Ba2Cu2SbO6 (C2/m)
functional: r²SCAN
net magnetic moment μ: 0.1 μ_B/atom

TiCu3Zn4 (P4/mmm)
functional: r²SCAN
net magnetic moment μ: 0.0 μ_B/atom

SrV3O8 (C2/m)
functional: r2SCAN+U
net magnetic moment μ: 0.1 μ_B/atom

CsBaCrF6 (Imma)
functional: r2SCAN+U
net magnetic moment μ: 0.3 μ_B/atom

Ti2VB2 (Immm)
functional: r²SCAN
net magnetic moment μ: 0.0 μ_B/atom

BaCo2(PO4)2 (P-3)
functional: r2SCAN+U
net magnetic moment μ: 0.0 μ_B/atom

Ba4CaCu2Cr4F28 (C2)
functional: r2SCAN+U
net magnetic moment μ: 0.2 μ_B/atom

Na2Li2PaS4 (C2/m)
functional: r²SCAN
net magnetic moment μ: 0.0 μ_B/atom

UNi2Si2 (I4/mmm)
functional: r²SCAN
net magnetic moment μ: 0.0 μ_B/atom

Ni7Pt4 (P-1)
functional: r²SCAN
net magnetic moment μ: 0.6 μ_B/atom

CaGdAlO4 (I4mm)
functional: r²SCAN
net magnetic moment μ: 0.0 μ_B/atom

Na5CrCl8 (Cmmm)
functional: r2SCAN+U+rVV10
net magnetic moment μ: 0.2 μ_B/atom